Computed values

Calculations on a wurtzite-phase Al₀.₆₇Sc₀.₃₃N(0001) layer between two tungsten (110) contacts held at the same potential (thickness 6 cation layers, zigzag-chain ordering of the minority cation, bcc-W strained to the film's in-plane lattice, single domain, abrupt interfaces) with LDA on r2SCAN+rVV10 geometries (remark: the same calculation in HSE06 missed its lab check; the film is so thin that its interfaces distort its middle) yield an electron barrier (interface that the polarization points away from) of 0.63 eV, an electron barrier (interface that the polarization points toward) of 1.18 eV, a hole barrier (interface that the polarization points away from) of 2.14 eV and a hole barrier (interface that the polarization points toward) of 1.59 eV.

Calculations on a wurtzite-phase Al₀.₇₅Sc₀.₂₅N(0001) layer between two nickel (111) contacts held at the same potential (thickness 8 cation planes, cation-ordered alloy (zigzag chains of the less abundant cation), fcc-Ni strained in plane to the ferroelectric, atomically sharp interfaces, monodomain) with r2SCAN+rVV10 (remark: the same calculation in HSE06 missed its lab check) yield an electron barrier (interface that the polarization points away from) of 2.07 eV, an electron barrier (interface that the polarization points toward) of 2.35 eV, a hole barrier (interface that the polarization points away from) of 2.06 eV and a hole barrier (interface that the polarization points toward) of 1.78 eV.

With PBEsol with a finer k-mesh on r2SCAN+rVV10 geometries, we obtain for a shorted capacitor of tetragonal (P42/nmc) HfO2 (100) between Si-ended CoSi2(001) electrodes (8 cation planes thick, clamped to the polar phase's lattice, pseudocubic indices, fourfold axis in the plane along the polar phase's long axis, fluorite-type CoSi2 strained to fit the film, abrupt single-domain model) (remark: the same calculation in HSE06 missed its lab check; the electrode is strained by up to 5.6%; the film's middle turned polar) an electron barrier (mean of both interfaces) of 1.66 eV and a hole barrier (mean of both interfaces) of 2.68 eV.

With RPBE on r2SCAN+rVV10 geometries, we obtain for a short-circuited Mo(110)/Hf₀.₅Zr₀.₅O₂(001)/Mo(110) capacitor with a polar Pca2_1 film (8-cation-layer ordered-alloy film, bcc-Mo electrodes strained to the film lattice, monodomain, sharp interfaces, P relative to cubic fluorite, topmost cation layer fully substituted with Al, 1/2 O vacancies at the top interface per cation in that layer, P pointing away from the top electrode) (remark: the same calculation in HSE06 missed its lab check) an electron barrier (interface that the polarization points away from) of 2.49 eV, an electron barrier (interface that the polarization points toward) of 1.29 eV, a hole barrier (interface that the polarization points away from) of 1.66 eV and a hole barrier (interface that the polarization points toward) of 2.86 eV.

With HSE06 band edges on the r2SCAN+rVV10 line-up, we obtain for a short-circuited Ag(111)/HfO₂(001)/Ag(111) capacitor with a polar Pca2_1 film (t_FE = 8 cation layers, Ag (fcc) strained to the FE, abrupt interfaces, single domain, P referenced to Fm-3m fluorite) (remark: this method missed its lab check) an electron barrier (interface that the polarization points away from) of 3.04 eV, an electron barrier (interface that the polarization points toward) of 2.70 eV, a hole barrier (interface that the polarization points away from) of 3.08 eV and a hole barrier (interface that the polarization points toward) of 3.43 eV.

With RPBE on r2SCAN+rVV10 geometries, we obtain for a (001)-oriented SrRuO₃/P4mm-BaTiO₃/SrRuO₃ heterostructure with SrO-terminated electrodes under short-circuit boundary conditions (abrupt interfaces, cubic-phase perovskite SrRuO₃ strained to match a single-domain, TiO₂-terminated film of 17 cation planes) (remark: the same calculation in HSE06 missed its lab check; a band edge may be pinned at the Fermi level) an electron barrier (interface that the polarization points away from) of 0.89 eV, an electron barrier (interface that the polarization points toward) of 0.23 eV, a hole barrier (interface that the polarization points away from) of 1.00 eV and a hole barrier (interface that the polarization points toward) of 1.66 eV.

With RPBE on r2SCAN+rVV10 geometries, we obtain for a short-circuited Ru(0001)/Hf₀.₅Zr₀.₅O₂(111)/Ru(0001) capacitor with a polar Pca2_1 film (thickness: 10 cation planes, alloy: ordered, electrodes: hcp Ru strained to the film, model: abrupt single-domain, P reference: cubic fluorite) (remark: the same calculation in HSE06 missed its lab check) an electron barrier (interface that the polarization points away from) of 1.63 eV, an electron barrier (interface that the polarization points toward) of 1.84 eV, a hole barrier (interface that the polarization points away from) of 2.50 eV and a hole barrier (interface that the polarization points toward) of 2.30 eV.

Calculations on a shorted capacitor of polar (Pca21) Hf0.5Zr0.5O2 (001) between Ti-ended TiN(111) electrodes (8 cation planes thick, ordered alloy, rock-salt TiN strained to fit the film, abrupt single-domain model, polarization counted from cubic fluorite, with 1 O removed for each outermost cation at its top interface, polarized toward the top interface) with LDA on r2SCAN+rVV10 geometries (remark: the same calculation in HSE06 missed its lab check; a band edge is near the Fermi level in r2SCAN+rVV10, so carriers may spill into the film) yield an electron barrier (interface that the polarization points away from) of 0.66 eV, an electron barrier (interface that the polarization points toward) of 0.19 eV, a hole barrier (interface that the polarization points away from) of 3.30 eV and a hole barrier (interface that the polarization points toward) of 3.77 eV.

With r2SCAN+rVV10, we obtain for a wurtzite-phase Al₀.₆₇Sc₀.₃₃N (0001) layer between two grounded Ti-terminated TiN (111) contacts (8 cation planes thick, ordered alloy with zigzag chains of the rarer cation, at +1% biaxial strain, rock-salt TiN strained to fit the film, abrupt single-domain model) (remark: the same calculation in HSE06 missed its lab check) an electron barrier (interface that the polarization points away from) of 0.61 eV, an electron barrier (interface that the polarization points toward) of 1.66 eV, a hole barrier (interface that the polarization points away from) of 2.68 eV and a hole barrier (interface that the polarization points toward) of 1.64 eV.

With HSE06 band edges on the r2SCAN+rVV10 line-up, we obtain for a wurtzite-phase AlN (0001) layer between two grounded Co-terminated CoAl (001) contacts (t_FE = 8 cation layers, CoAl (CsCl type) strained to match the FE, single domain, abrupt metal/FE interfaces) (remark: this method missed its lab check) an electron barrier (interface that the polarization points away from) of 3.21 eV, an electron barrier (interface that the polarization points toward) of 2.59 eV, a hole barrier (interface that the polarization points away from) of 2.44 eV and a hole barrier (interface that the polarization points toward) of 3.06 eV.

Calculations on wurtzite GaN(0001) sandwiched between short-circuited Ti-terminated TiB₂(0001) electrodes (t_FE = 8 cation layers, TiB₂ (AlB₂ type) strained to match the FE, single domain, abrupt metal/FE interfaces) with r2SCAN+rVV10 (remark: the same calculation in HSE06 missed its lab check; the electrode is strained by up to 5.2%; carriers spilled into the film in r2SCAN+rVV10, so barriers and fields reflect a pinned band edge, not the interface; in GaN, electron barriers came out too high and hole barriers too low) yield an electron barrier (interface that the polarization points away from) of -0.09 eV, an electron barrier (interface that the polarization points toward) of 0.98 eV, a hole barrier (interface that the polarization points away from) of 2.40 eV and a hole barrier (interface that the polarization points toward) of 1.32 eV.

Calculations on a tetragonal P4mm PbTiO₃(001) ferroelectric capacitor with Pt(001) electrodes under short-circuit boundary conditions (17 cation planes thick, ending in PbO, fcc Pt strained to fit the film, single domain, with Ba in place of all the outermost cations at its top interface, polarized away from the top interface) with PBEsol with a finer k-mesh on r2SCAN+rVV10 geometries (remark: the same calculation in HSE06 missed its lab check; an interface reacted) yield an electron barrier (interface that the polarization points away from) of 1.30 eV, an electron barrier (interface that the polarization points toward) of 0.80 eV, a hole barrier (interface that the polarization points away from) of 0.39 eV and a hole barrier (interface that the polarization points toward) of 0.88 eV.

Calculations on wurtzite AlN(0001) sandwiched between short-circuited Re(0001) electrodes (8 cation planes thick, hcp Re strained to fit the film, abrupt single-domain model) with r2SCAN+rVV10 (remark: the same calculation in HSE06 missed its lab check) yield an electron barrier (interface that the polarization points away from) of 2.59 eV, an electron barrier (interface that the polarization points toward) of 2.84 eV, a hole barrier (interface that the polarization points away from) of 2.35 eV and a hole barrier (interface that the polarization points toward) of 2.10 eV.

With HSE06 band edges on the r2SCAN+rVV10 line-up, we obtain for a (001)-oriented SrRuO₃/P4mm-PbTiO₃/SrRuO₃ heterostructure with RuO₂-terminated electrodes under short-circuit boundary conditions (17 cation planes thick, ending in PbO, cubic perovskite SrRuO3 strained to fit the film, abrupt single-domain model, with Ba in place of all the outermost cations at its top interface, polarized away from the top interface) (remark: this method missed its lab check; sensitive to spin; a band edge is near the Fermi level in r2SCAN+rVV10, so carriers may spill into the film) an electron barrier (interface that the polarization points away from) of 2.10 eV, an electron barrier (interface that the polarization points toward) of 0.61 eV, a hole barrier (interface that the polarization points away from) of 0.76 eV and a hole barrier (interface that the polarization points toward) of 2.25 eV.

Calculations on a shorted capacitor of tetragonal (P4mm) PbTiO3 (001) between VN(001) electrodes (17 cation planes thick, ending in PbO, rock-salt VN strained to fit the film, abrupt single-domain model) with HSE06 band edges on the r2SCAN+rVV10 line-up (remark: this method missed its lab check; the electrode is strained by up to 5.3%; carriers spilled into the film in r2SCAN+rVV10, so barriers and fields reflect a pinned band edge, not the interface) yield an electron barrier (interface that the polarization points away from) of 0.37 eV, an electron barrier (interface that the polarization points toward) of 0.44 eV, a hole barrier (interface that the polarization points away from) of 2.58 eV and a hole barrier (interface that the polarization points toward) of 2.51 eV.

With r2SCAN+rVV10, we obtain for a short-circuited Al(111)/ZrO₂(001)/Al(111) capacitor with a polar Pca2_1 film (t_FE = 8 cation layers, Al (fcc) strained to the FE, abrupt interfaces, single domain, P referenced to Fm-3m fluorite) (remark: the same calculation in HSE06 missed its lab check; the electrode is strained by up to 6.5%) an electron barrier (interface that the polarization points away from) of 1.38 eV, an electron barrier (interface that the polarization points toward) of 1.45 eV, a hole barrier (interface that the polarization points away from) of 2.99 eV and a hole barrier (interface that the polarization points toward) of 2.92 eV.

Calculations on a shorted capacitor of monoclinic (P21/c) HfO2 (001) between Mo(110) electrodes (8 cation planes thick, clamped to the polar phase's lattice, twofold axis a along the polar phase's long axis, bcc Mo strained to fit the film, abrupt single-domain model) with HSE06 band edges on the r2SCAN+rVV10 line-up (remark: this method missed its lab check) yield an electron barrier (mean of both interfaces) of 1.74 eV and a hole barrier (mean of both interfaces) of 4.00 eV.

With PBEsol on r2SCAN+rVV10 geometries, we obtain for wurtzite AlN(0001) sandwiched between short-circuited B-terminated ZrB₂(0001) electrodes (t_FE = 8 cation layers, ZrB₂ (AlB₂ type) strained to match the FE, single domain, abrupt metal/FE interfaces) (remark: the same calculation in HSE06 missed its lab check) an electron barrier (interface that the polarization points away from) of 1.68 eV, an electron barrier (interface that the polarization points toward) of 3.00 eV, a hole barrier (interface that the polarization points away from) of 2.59 eV and a hole barrier (interface that the polarization points toward) of 1.26 eV.

Calculations on a tetragonal P4mm BaTiO₃(001) ferroelectric capacitor with Pd(001) electrodes under short-circuit boundary conditions (16 cation planes from TiO₂ at the bottom to BaO at the top, Pd (fcc) strained to the film's in-plane cell, sharp-interface monodomain model, P directed bottom to top after flipping spontaneously) with PBEsol with a finer k-mesh on r2SCAN+rVV10 geometries (remark: the same calculation in HSE06 missed its lab check) yield an electron barrier (interface that the polarization points away from) of 0.44 eV, an electron barrier (interface that the polarization points toward) of 0.59 eV, a hole barrier (interface that the polarization points away from) of 1.39 eV and a hole barrier (interface that the polarization points toward) of 1.24 eV.

Calculations on a shorted MIM capacitor with a wurtzite Al₀.₆₇Sc₀.₃₃N(0001) layer and SrMoO₃(001) electrodes (SrO termination) (8 cation planes thick, ordered alloy with zigzag chains of the rarer cation, cubic perovskite SrMoO3 strained to fit the film, abrupt single-domain model) with RPBE on r2SCAN+rVV10 geometries (remark: the same calculation in HSE06 missed its lab check; an electrode reconstructed; sensitive to spin; carriers spilled into the film in r2SCAN+rVV10, so barriers and fields reflect a pinned band edge, not the interface) yield an electron barrier (interface that the polarization points away from) of 1.66 eV, an electron barrier (interface that the polarization points toward) of -0.83 eV, a hole barrier (interface that the polarization points away from) of 0.27 eV and a hole barrier (interface that the polarization points toward) of 2.76 eV.

With LDA on r2SCAN+rVV10 geometries, we obtain for a tetragonal P4mm BaTiO₃(001) ferroelectric capacitor with Cr(001) electrodes under short-circuit boundary conditions (17 cation layers, TiO₂-terminated, bcc Cr strained to match the film, abrupt interfaces, single domain) (remark: the same calculation in HSE06 missed its lab check; sensitive to spin; carriers spilled into the film in r2SCAN+rVV10, so barriers and fields reflect a pinned band edge, not the interface) an electron barrier (interface that the polarization points away from) of 0.41 eV, an electron barrier (interface that the polarization points toward) of -0.16 eV, a hole barrier (interface that the polarization points away from) of 1.35 eV and a hole barrier (interface that the polarization points toward) of 1.92 eV.

Calculations on a tetragonal P4mm BaTiO₃(001) ferroelectric capacitor with Pt(001) electrodes under short-circuit boundary conditions (17 cation planes thick, ending in BaO, fcc Pt strained to fit the film, abrupt single-domain model) with RPBE on r2SCAN+rVV10 geometries (remark: the same calculation in HSE06 missed its lab check) yield an electron barrier (interface that the polarization points away from) of 0.51 eV, an electron barrier (interface that the polarization points toward) of 0.90 eV, a hole barrier (interface that the polarization points away from) of 1.41 eV and a hole barrier (interface that the polarization points toward) of 1.01 eV.

With PBEsol on r2SCAN+rVV10 geometries, we obtain for a shorted capacitor of wurtzite AlN (0001) between Si-ended NiSi2(111) electrodes (8 cation planes thick, fluorite-type NiSi2 strained to fit the film, abrupt single-domain model) (remark: the same calculation in HSE06 missed its lab check; the electrode is strained by up to 5.8%; an electrode reconstructed) an electron barrier (interface that the polarization points away from) of 1.44 eV, an electron barrier (interface that the polarization points toward) of 2.34 eV, a hole barrier (interface that the polarization points away from) of 2.80 eV and a hole barrier (interface that the polarization points toward) of 1.90 eV.

With PBEsol with a finer k-mesh on r2SCAN+rVV10 geometries, we obtain for a wurtzite-phase Al₀.₆₇Sc₀.₃₃N(0001) layer between two rhodium (111) contacts held at the same potential (thickness 8 cation planes, cation-ordered alloy (zigzag chains of the less abundant cation), fcc-Rh strained in plane to the ferroelectric, atomically sharp interfaces, monodomain) (remark: the same calculation in HSE06 missed its lab check) an electron barrier (interface that the polarization points away from) of 1.45 eV, an electron barrier (interface that the polarization points toward) of 1.53 eV, a hole barrier (interface that the polarization points away from) of 1.36 eV and a hole barrier (interface that the polarization points toward) of 1.28 eV.